Calculated properties

Neutral In_Hf in tetragonal Hf2In4Ga (space group P4/mbm, #127) (28-atom cell, from the pure elements) was studied in GGA-PBEsol, where its formation enthalpy equals 1.55 eV. Within vdW-DF3-opt1, neutral V_Ru in tetragonal RuAsO4 (space group I41md, #109) (24-atom cell, from the pure elements) is found to have a formation enthalpy of 3.67 eV. Neutral Mo_W (next to 3 As and 4 P) in monoclinic ordered W0.5Mo0.5P1.25As0.75 (space group Cm, #8) (36-atom cell, from the pure elements) was studied in r2SCAN meta-GGA, where its formation enthalpy equals -0.56 eV. Neutral V_Sb in tetragonal Ba4SbTe2Br (space group I4/mmm, #139) (40-atom cell, from the pure elements) was studied in r2SCAN meta-GGA (remark: doubtful), where its formation enthalpy equals 3.64 eV. Within GGA-PBEsol, neutral V_Fe in hexagonal FeIrGa (space group P-62m, #189) (27-atom cell, from the pure elements) is found to have a formation enthalpy of 1.32 eV. A neutral Rh vacancy (next to 1 Pd and 11 Rh) in Rh8Pd (space group I4/mmm) (27-atom cell, Rh-rich) was studied in HSE06 hybrid DFT (remark: doubtful: it includes the strain energy of another functional's geometry), where its formation enthalpy equals 1.90 eV. Within PET-OMat-S+D3(BJ) (machine-learned potential), neutral V_H in matlockite-type CaHCl (48-atom cell, from the pure elements) is found to have a formation enthalpy of 1.43 eV. Within PET-OMat-S (machine-learned potential), neutral V_In (site 2 of 4) in tetragonal CaLa2In9 (space group P4/mmm, #123) (24-atom cell, from the pure elements) is found to have a formation enthalpy of 1.28 eV. Within GGA-PBEsol, neutral Se_i in triclinic Y6GeP2Se3 (space group P-1, #2) (36-atom cell, from the pure elements) (remark: doubtful: it relaxed to a cell whose proportions differ from the given one's by over 8%) is found to have a formation enthalpy of 2.21 eV. Neutral V_Zn in trigonal SrZn2F6 (space group P-31m, #162) (27-atom cell, from the pure elements) was studied in r2SCAN+D4, where its formation enthalpy equals 8.81 eV. Within r2SCAN-L, neutral V_Ga in triclinic Zn2Ga2Al3 (space group P-1, #2) (28-atom cell, from the pure elements) (remark: doubtful: it includes the strain energy of another functional's geometry) is found to have a formation enthalpy of -0.01 eV. Within r2SCAN meta-GGA, neutral Fe_Ir in tetragonal FeIr4ZnGa2 (space group P4/mmm, #123) (32-atom cell, from the pure elements) is found to have a formation enthalpy of 0.70 eV. Within MACE-MPA-0 (machine-learned potential), neutral Vac_Mo (site 1 of 2) in hexagonal Mo3VTe8 (space group P-6m2, #187) (36-atom cell, from the pure elements) (remark: doubtful: it includes the strain energy of another functional's geometry) is found to have a formation enthalpy of 2.09 eV. Within r2SCAN meta-GGA, neutral V_Mo in cubic Mo3Cr (space group Pm-3n, #223) (32-atom cell, Mo-rich) is found to have a formation enthalpy of 3.56 eV. Within MACE-MPA-0 (machine-learned potential), neutral V_As in tetragonal BaTiNiAs2 (space group I-4m2, #119) (25-atom cell, from the pure elements) is found to have a formation enthalpy of 2.97 eV. Within HSE06 hybrid DFT, neutral Ca_Mg (4-fold site) in monoclinic CaMg2Al2N4 (space group Cm, #8) (27-atom cell, from the pure elements) (remark: doubtful: it includes the strain energy of another functional's geometry) is found to have a formation enthalpy of 0.94 eV.